DFT results

clean Ru(0001) surface, reaction SiMe2(nOct)(NMe2) → SiMe2(nOct)* + NMe2* (SiMe2(nOct)(NMe2) = (dimethylamino)dimethyl(octyl)silane), slab cell with a surface area of 1.57 nm² by r²SCAN+rVV10 (remark: not checked against measurements) -> reaction energy with the products still adsorbed and the surface annealed, referenced to the separated reactants -2.94 eV
dissociation of adsorbed N2H4 into 2 adsorbed NH2 on Mo(110) at a F precoverage of 7.1 nm⁻², lateral cell area: 1.12 nm² by optB88-vdW//rev-vdW-DF2 (remark: not checked against measurements; the layer rearranges into a higher form than its reference, and a lower one may exist) -> reaction energy relative to isolated adsorbed species, without coadsorbate interactions -2.09 eV